Simulation summary

When a lone Mo adatom on the Co-alloyed Cu(100) surface, with Co in 25% of top-layer sites is calculated with transition-state theory on r2SCAN+rVV10 with PBEsol's prefactor (remark: not checked against measurements; functionals disagree on its spin; the added element's arrangement is assumed; the prefactor is assumed, and may be tenfold off), the single-path rate of place exchange between adatom and surface atom at 25 °C is 0.0038 s⁻¹, the single-path rate of place exchange between adatom and surface atom at 100 °C is 4.3 s⁻¹, the single-path rate of place exchange between adatom and surface atom at 250 °C is 13000 s⁻¹ and the single-path rate of place exchange between adatom and surface atom at 400 °C is 1.1e+06 s⁻¹.